Computed values

compound & symmetry & theory & result \\
\hline
CsTl$_{2}$BiF$_{6}$ & R3 & PET-MAD-S 1.6 (machine-learned potential) & stiffness matrix element C44 5.92 GPa; ν$_{H}$ 0.418; isotropic aggregate V$_{P}$ 1.998 km/s; polycrystalline shear wave velocity 0.749 km/s; Debye temperature from elastic wave velocities 89.99 K \\
Pd$_{3}$Zn & I4/mmm & DFT-PBEsol & mean atomic volume 14.2 Å³/atom \\
Co$_{2}$C & Pnnm & hybrid DFT (HSE06) & lowest optical phonon frequency at Γ (imaginary shown as negative) 140.4 cm^-1 \\
In$_{4}$N$_{3}$Sb & R3m & DFT (r2SCAN) & density ρ 6.472 g/cm³; average nearest-neighbor distance 2.244 angstrom; unit-cell parameter a 3.472 angstrom; c-axis length 45.92 angstrom; avg. NN distance at the N site (4 neighbors) 2.153 angstrom \\